Computed values

Na3AsSe3 [P213], Si substituting for As, 1 in 4; HSE06@PBE; computed HOMO-LUMO gap 1.426 eV; net μ_spin per cell 1 μ_B; highest spin moment of any atom 0.190 μ_B
YScN2 [Cm]; PBEsol; computed HOMO-LUMO gap 0.000 eV
ordered W₀.₅Mo₀.₅SeTe [P3m1], Sb atom occupying a W lattice site (Sb_W), sublattice concentration 1/4; rev-vdW-DF2; computed HOMO-LUMO gap 0.000 eV
ordered GaAs₀.₇₅Sb₀.₂₅ [Amm2]; PBEsol (remark: doubtful: the k-points may have missed a band edge, or a crossing of bands); computed HOMO-LUMO gap 0.015 eV
Co3InSnS2 [R-3m], Sb substituting for Sn, 1 in 4; PBE; computed HOMO-LUMO gap 0.000 eV
ordered Li₃OCl₀.₅Br₀.₅ [P4/mmm], Mn atom occupying a Li lattice site (Mn_Li) (site 2 of 3), sublattice concentration 1/18; PBEsol; computed HOMO-LUMO gap 0.196 eV
CoZnO₃ [R-3], Ni atom occupying a Zn lattice site (Ni_Zn), sublattice concentration 1/8; PBEsol; computed HOMO-LUMO gap 0.000 eV
CsCd4As3 [P4/mmm], Ba substituting for Cs, 1 in 4; TPSS; computed HOMO-LUMO gap 0.000 eV
GeSiN2O [P1], neutral N vacancy (next to 2 Ge and 1 Si), 30-atom cell; PBE0@PBE; computed HOMO-LUMO gap 2.048 eV; net μ_spin per cell 1 μ_B; highest spin moment of any atom 0.179 μ_B
Ga₂AlB₂P₅ [Cm], Si atom occupying a P lattice site (Si_P) (next to 4 Ga), sublattice concentration 1/15; PBEsol+D3(BJ); computed HOMO-LUMO gap 0.000 eV
PbGeO4 [Pmn21], neutral Ge vacancy, 24-atom cell; PBE; computed HOMO-LUMO gap 0.000 eV
GeSi₂ [C2/m], P atom occupying a Si lattice site (P_Si) (site 3 of 4), sublattice concentration 1/16; PBEsol; computed HOMO-LUMO gap 0.000 eV